Calculated properties

Q: What does G0W0@ωB97X-D3(BJ)//ωB97X-D3(BJ) give for gaseous GaCl2(dmae) (name: dichloro(2-dimethylaminoethoxo)gallium) (remark: not checked against measurements)?
A: The ionization energy of occupied level 8, counted from the highest, degenerate levels grouped is 13.8 eV, the ionization energy of occupied level 9, counted from the highest, degenerate levels grouped is 14.5 eV, the ionization energy of occupied level 10, counted from the highest, degenerate levels grouped is 15.3 eV, the ionization energy of occupied level 11, counted from the highest, degenerate levels grouped is 15.4 eV, the ionization energy of occupied level 12, counted from the highest, degenerate levels grouped is 16.1 eV and the ionization energy of occupied level 13, counted from the highest, degenerate levels grouped is 17.1 eV.

Task: estimate the G0W0@ωB97X-D3(BJ)//ωB97X-D3(BJ) result for gaseous GaMe3(C2H4) (name: (ethylene)trimethylgallium) (remark: not checked against measurements).
Answer: ionization energy of occupied level 8, counted from the highest, degenerate levels grouped 21.3 eV, ionization energy of occupied level 9, counted from the highest, degenerate levels grouped 21.7 eV, ionization energy of occupied level 10, counted from the highest, degenerate levels grouped 24.8 eV and ionization energy of occupied level 11, counted from the highest, degenerate levels grouped 25.3 eV

Q: What does G0W0@ωB97X-D3(BJ)//ωB97X-D3(BJ) give for gaseous Zn(allyl)Cl (name: (allyl)chlorozinc) (remark: not checked against measurements)?
A: The ionization energy of occupied level 8, counted from the highest, degenerate levels grouped is 16.1 eV, the ionization energy of occupied level 9, counted from the highest, degenerate levels grouped is 17.7 eV, the ionization energy of occupied level 10, counted from the highest, degenerate levels grouped is 17.8 eV, the ionization energy of occupied level 11, counted from the highest, degenerate levels grouped is 18.8 eV, the ionization energy of occupied level 12, counted from the highest, degenerate levels grouped is 22.1 eV and the ionization energy of occupied level 13, counted from the highest, degenerate levels grouped is 24.3 eV.

Task: estimate the G0W0@ωB97X-D3(BJ)//ωB97X-D3(BJ) result for gaseous Mg(NH2)(NHtBu) (name: amido(tert-butylamido)magnesium) (remark: not checked against measurements).
Answer: ionization energy of occupied level 8, counted from the highest, degenerate levels grouped 13.7 eV, ionization energy of occupied level 9, counted from the highest, degenerate levels grouped 14.1 eV, ionization energy of occupied level 10, counted from the highest, degenerate levels grouped 15.1 eV, ionization energy of occupied level 11, counted from the highest, degenerate levels grouped 15.2 eV, ionization energy of occupied level 12, counted from the highest, degenerate levels grouped 15.9 eV and ionization energy of occupied level 13, counted from the highest, degenerate levels grouped 18.0 eV

Task: estimate the G0W0@ωB97X-D3(BJ)//ωB97X-D3(BJ) result for gaseous SiMe3Br (name: bromotrimethylsilane) (remark: not checked against measurements).
Answer: ionization energy of occupied level 8, counted from the highest, degenerate levels grouped 22.4 eV, ionization energy of occupied level 9, counted from the highest, degenerate levels grouped 23.1 eV and ionization energy of occupied level 10, counted from the highest, degenerate levels grouped 23.8 eV

Task: estimate the G0W0@ωB97X-D3(BJ)//ωB97X-D3(BJ) result for gaseous InHCl2 (name: dichlorohydridoindium) (remark: not checked against measurements).
Answer: ionization energy of occupied level 8, counted from the highest, degenerate levels grouped 24.7 eV, ionization energy of occupied level 9, counted from the highest, degenerate levels grouped 26.1 eV and ionization energy of occupied level 10, counted from the highest, degenerate levels grouped 26.3 eV